HfTiZnN [Cmcm, orthorhombic]; HSE06; density of states within about 0.4 eV of the Fermi level: 0.324 states/eV per atom
La4FeRuRh2Ge8 [Cm, monoclinic]; SCAN+rVV10; density of states within about 0.4 eV of the Fermi level: 0.406 states/eV per atom
V5Mo3 [P4/mmm, tetragonal], substitutional tungsten on the molybdenum site (W_Mo) (site 2 of 2), sublattice concentration 1/12; PBEsol; density of states within about 0.4 eV of the Fermi level: 1.077 states/eV per atom
Y2Nb2C3 [P-1, triclinic], neutral native niobium interstitial (Nb_i), calculated in a cell of 35 atoms; HSE06; density of states within about 0.4 eV of the Fermi level: 0.344 states/eV per atom
Mo3Cr2N5 [P-6m2, hexagonal], neutral vacant nitrogen site (VN) (next to 6 Cr), calculated in a cell of 40 atoms; MS-PBEl; density of states within about 0.4 eV of the Fermi level: 0.594 states/eV per atom
rock-salt InSe, substitutional vanadium on the indium site, x_V = 25%; LDA; density of states within about 0.4 eV of the Fermi level: 0.559 states/eV per atom; spin polarisation near the Fermi level: 39.72 %; net spin moment of the cell: 3.136 μB; largest spin moment on one atom: 2.574 μB
Zr2TiN3 [P-62c, hexagonal]; PBEsol; density of states within about 0.4 eV of the Fermi level: 0.571 states/eV per atom; energy of mixing from TiN and ZrN in the P-62m structure: 49.18 meV/atom
IrRhCuSi [F-43m], neutral Si vacancy, 32-atom cell; HSE06 (remark: doubtful: the average over energy may be far from the value at the Fermi level itself, and can even change the other way); density of states within about 0.4 eV of the Fermi level: 0.388 states/eV per atom
HfCoSi [P4/nmm]; r2SCAN; density of states within about 0.4 eV of the Fermi level: 0.569 states/eV per atom
PtPdCu6 [P4/mmm, tetragonal], neutral vacant copper site (VCu) (next to 8 Cu, 2 Pd and 2 Pt), calculated in a cell of 32 atoms; r2SCAN+SOC; density of states within about 0.4 eV of the Fermi level: 0.415 states/eV per atom
TaIrCu4 [F-43m, cubic]; MS2; density of states within about 0.4 eV of the Fermi level: 0.352 states/eV per atom
Ca3Mg2Al [P2/m, monoclinic]; r2SCAN; density of states within about 0.4 eV of the Fermi level: 0.649 states/eV per atom